Simulation summary

| Formula | Space group | System | Functional | Computed band gap [eV] |
|---|---|---|---|---|
| wurtzite-derived beryllium silicon nitride | - | +0.8% biaxial strain in the (001) plane | evGW0@r²SCAN | 7.06 |
| CdZr$_2$Al | P4/mmm | - | LDA | 0.00 |